First-principles data

Calculations on tin(II) selenide (SnSe) (No. 87) (calculated at 300 K) with r2SCAN+rVV10 yield a median vg (heat carriers, highest-κ direction) of 1.8 km/s and a median lifetime of the phonons responsible for heat conduction along the easiest heat-flow direction of 8.7 ps.
Calculations on monoclinic nickel diphosphide (No. 15) (calculated at 300 K) with DFT (r2SCAN) yield a median vg (heat carriers, highest-κ direction) of 3.5 km/s and a median lifetime of the phonons responsible for heat conduction along the easiest heat-flow direction of 20 ps.
With DFT (r2SCAN), we obtain for Bi2YO4I (No. 123) (calculated at 600 K) a median vg (heat carriers, highest-κ direction) of 1.7 km/s and a median lifetime of the phonons responsible for heat conduction along the easiest heat-flow direction of 4.1 ps.
Calculations on FeV2O6 (C2/m) (at 600 K) with r2SCAN+U yield a median vg (heat carriers, highest-κ direction) of 3.0 km/s and a median lifetime of the phonons responsible for heat conduction along the easiest heat-flow direction of 0.38 ps.
With r2SCAN+U, we obtain for Mn3AgO8 (No. 12) (calculated at 300 K) a median velocity of phonons carrying heat along the worst-conducting direction of 1.5 km/s and a median phonon scattering time for heat-carrying modes in the direction of poorest heat conduction of 7.1 ps.
With DFT (r2SCAN), we obtain for Al3CuP2Se2 (No. 115) (calculated at 300 K) a median vg (heat carriers, highest-κ direction) of 2.3 km/s and a median lifetime of the phonons responsible for heat conduction along the easiest heat-flow direction of 15 ps.
With r2SCAN+rVV10, we obtain for CrAsSe3 (No. 62) (calculated at 600 K) a median vg (heat carriers, highest-κ direction) of 1.5 km/s and a median lifetime of the phonons responsible for heat conduction along the easiest heat-flow direction of 3.5 ps.
Calculations on calcium indate (CaIn2O4) (No. 62) (calculated at 300 K) with DFT (r2SCAN) yield a median vg (heat carriers, highest-κ direction) of 2.3 km/s and a median lifetime of the phonons responsible for heat conduction along the easiest heat-flow direction of 2.6 ps.
With r2SCAN+rVV10, we obtain for SiSeS (No. 46) (calculated at 300 K) a median velocity of phonons carrying heat along the worst-conducting direction of 1.2 km/s and a median phonon scattering time for heat-carrying modes in the direction of poorest heat conduction of 7.3 ps.
With DFT (r2SCAN), we obtain for Ba3Sc2O5Se (P4/mmm) (at 300 K) a median velocity of phonons carrying heat along the worst-conducting direction of 1.8 km/s and a median phonon scattering time for heat-carrying modes in the direction of poorest heat conduction of 15 ps.
With r2SCAN+rVV10, we obtain for In3AsS3 (Cm) (at 600 K) a median vg (heat carriers, highest-κ direction) of 1.4 km/s and a median lifetime of the phonons responsible for heat conduction along the easiest heat-flow direction of 5.6 ps.
Calculations on ThSe3 (P21/m) (at 600 K) with r2SCAN+rVV10 yield a median vg (heat carriers, highest-κ direction) of 1.3 km/s and a median lifetime of the phonons responsible for heat conduction along the easiest heat-flow direction of 9.1 ps.
With DFT (r2SCAN), we obtain for Li3Al(BO3)2 (P-1) (at 300 K) a median vg (heat carriers, highest-κ direction) of 3.3 km/s and a median lifetime of the phonons responsible for heat conduction along the easiest heat-flow direction of 6.8 ps.
Calculations on InYSe3 (No. 156) (calculated at 600 K) with r2SCAN+rVV10 yield a median vg (heat carriers, highest-κ direction) of 1.5 km/s and a median lifetime of the phonons responsible for heat conduction along the easiest heat-flow direction of 9.2 ps.
Calculations on GeV2O6 (No. 2) (calculated at 600 K) with r2SCAN+U yield a median vg (heat carriers, highest-κ direction) of 3.5 km/s and a median lifetime of the phonons responsible for heat conduction along the easiest heat-flow direction of 2.2 ps.
With r2SCAN+rVV10, we obtain for 1T-hafnium disulphide (calculated at 300 K) a median velocity of phonons carrying heat along the worst-conducting direction of 1.4 km/s and a median phonon scattering time for heat-carrying modes in the direction of poorest heat conduction of 82 ps.